Calculations on carbon (C) [Fd-3m] (under uniaxial tension along [100], all other stress components relaxed) with RPBE (remark: the same calculation in r2SCAN missed its lab check) yield an ideal tensile strength (first maximum of the true stress) of 195.7 GPa.

With RPBE, we obtain for AlAs [F-43m] (in tension along [111], other stresses relaxed) (remark: the same calculation in r2SCAN missed its lab check) an ideal tensile strength (first maximum of the true stress) of 12.1 GPa.

With r2SCAN, we obtain for a perfect crystal of CsCl-type NiAl (pulled normal to (111) at 0 K with the lateral lattice held and no shear, in its smallest cell, which allows no slip) (remark: not checked against measurements) an ideal strength in tension, taken as the highest normal stress of 29.9 GPa.

Calculations on Te replacing Cu at the Σ5 [001](210) symmetrical tilt boundary of fcc Cu (uniaxial tensile strain along the GB normal at 0 K with fixed transverse dimensions, one tellurium atom per 0.14 nm² of GB, bicrystal of 30 sites, 3.6 Å wide at its narrowest, 12 Å between GBs) with RPBE (remark: not checked against measurements; usually a few % past an instability) yield an ideal strength in tension, taken as the highest normal stress of 7.6 GPa.

Calculations on the Σ7 (321)[-111] symmetric tilt grain boundary in bcc W (pulled along its normal at 0 K with the lateral lattice held, 60-site bicrystal 5.5 Å across at its narrowest with boundaries 13 Å apart, 520 eV cutoff) with PBEsol (remark: not checked against measurements; usually a few % past an instability) yield an ideal strength in tension, taken as the highest normal stress of 33.1 GPa.

With r2SCAN, we obtain for the Σ9 (114)[1-10] symmetric tilt grain boundary in bcc Mo (36-site bicrystal supercell, smallest width 4.5 Å, 14 Å between boundaries, stretched along the boundary normal at 0 K with lateral dimensions fixed, 450 eV energy cutoff) (remark: not checked against measurements; usually a few % past an instability) an ideal strength in tension, taken as the highest normal stress of 27.4 GPa.

Calculations on a perfect crystal of fcc Ir (pulled normal to (113) at 0 K with the lateral lattice held and no shear, in its smallest cell, which allows no slip) with RPBE (remark: not checked against measurements) yield an ideal strength in tension, taken as the highest normal stress of 45.3 GPa.

Calculations on nickel monosilicide (NiSi) [Pnma] (MnP prototype, b < a < c setting, [001] tensile loading, other stresses relaxed to zero) with r2SCAN (remark: this method missed its lab check; the functionals may not fail in the same way; not well converged with the k-mesh, so an early peak may not be real) yield an ideal tensile strength (first maximum of the true stress) of 14.9 GPa and an ideal strength to Young's modulus ratio of 0.098.

Calculations on aluminum (Al) [Fm-3m] (under uniaxial tension along [100], all other stress components relaxed) with r2SCAN (remark: this method missed its lab check; in r2SCAN an instability sets in before the peak) yield an ideal tensile strength (first maximum of the true stress) of 15.3 GPa and an ideal strength to Young's modulus ratio of 0.153.

Calculations on a periodically ordered alloy containing 1 Al_Ga per 8 Ga lattice sites in gallium arsenide (GaAs) [F-43m] (cell formula Ga7AlAs8, SG F-43m, charge 0, tensile axis [111], other σ_ij = 0) with r2SCAN (remark: not checked against measurements; earlier instabilities weren't tested) yield an ideal tensile strength (first maximum of the true stress) of 13.3 GPa, an engineering strain corresponding to the ideal tensile strength of 15 % and a relative change in theoretical tensile strength σ_th vs. the pure host of 1.0 %.

Calculations on gallium nitride (GaN) [P63mc] (wurtzite, uniaxial tension along [2-1-13], all other stress components relaxed) with HSE06 on r2SCAN geometries (remark: the same calculation in r2SCAN missed its lab check) yield a tensile σ_ideal (estimated at r2SCAN ε_peak) of 38.7 GPa.

Calculations on a periodically ordered alloy containing 1 Ga_Al per 8 Al lattice sites in aluminum nitride (AlN) [P63mc] (wurtzite, charge-neutral Al7GaN8 supercell, space group P3m1, uniaxial tension along [0001], other stress components relaxed) with r2SCAN (remark: not checked against measurements; earlier instabilities weren't tested) yield an ideal tensile strength (first maximum of the true stress) of 41.4 GPa, an engineering strain corresponding to the ideal tensile strength of 15 % and a relative change in theoretical tensile strength σ_th vs. the pure host of -3.0 %.

Calculations on LiTaO3 [R3c] (LiNbO3-type structure, in tension along [10-10], other stresses relaxed) with PBEsol (remark: the same calculation in r2SCAN missed its lab check) yield an ideal tensile strength (first maximum of the true stress) of 12.9 GPa.

Calculations on TaN [P-6m2] (WC-type structure, under a constant hydrostatic pressure of 4 GPa, in tension along [0001], other stresses relaxed, stress and strain counted from the hydrostatic state) with r2SCAN (remark: not checked against measurements; in r2SCAN an instability sets in before the peak) yield an ideal tensile strength (first maximum of the true stress) of 126.4 GPa and an engineering strain corresponding to the ideal tensile strength of 32.5 %.

With PBEsol, we obtain for a periodically ordered alloy containing 1 As_Si per 16 Si lattice sites in silicon (Si) [Fd-3m] (cell formula Si15As, SG F-43m, charge 0, tensile axis [111], other σ_ij = 0) (remark: not checked against measurements; earlier instabilities weren't tested) an ideal tensile strength (first maximum of the true stress) of 17.4 GPa, an engineering strain corresponding to the ideal tensile strength of 17.5 % and a relative change in theoretical tensile strength σ_th vs. the pure host of -14.0 %.